Pca2_1 ZrO2 (111) slab in vacuum (2 cation layers), polar axis c, 1×2 cell, with 1 × (O²⁻ added on the positive face and O²⁻ taken off on the negative face) per 92 Å² cell, faces named by its polarization as cut; LDA on r2SCAN+rVV10 geometries (remark: not checked against measurements); E(parent bulk) − E(monoclinic P21/c bulk): 40.1 meV per cation
a free-standing (011) film of 8 cation layers cut from polar orthorhombic (Pca21) HfO2, polar axis c, with 5 H2O taken up on each face per 37 Å² cell; LDA on r2SCAN+rVV10 geometries (remark: not checked against measurements); E(parent bulk) − E(monoclinic P21/c bulk): 48.6 meV per cation
isolated slab with 7 metal-atom layers built from bulk P42/nmc Hf0.5Zr0.5O2 in the (112) orientation, indexed on a 3.6 × 3.6 × 5.2 Å cell, Hf and Zr in alternate planes, bare; PBEsol on r2SCAN+rVV10 geometries (remark: not checked against measurements); E(parent bulk) − E(monoclinic P21/c bulk): 106.6 meV per cation